DFT results

With r2SCAN meta-GGA, we obtain for NaAlTi3O8 [Cm] a formation enthalpy of -3.19 eV per atom.
Calculations on Ti2Pt2GaBi [I-42d] with r2SCAN meta-GGA yield an energy above the convex hull of 0.0 meV/atom, a cohesive energy (E_coh) of 5.10 eV per atom, a density ρ of 10.89 g/cm³ and an energy of formation including the spin-orbit interaction of -0.761 eV per atom.